r²SCAN predicts that the (130) surface of Nb4GaC2 (Cmcm) has a surface energy σ of 2.08 J/m2.